Computed values

crystal & symmetry & theory & remark & magnetic moment [μB per atom] \\
\hline
Ta$_{2}$VO$_{6}$ & I4$_{1}$/amd & HSE06 & the magnetic order is undecided & 0.31 \\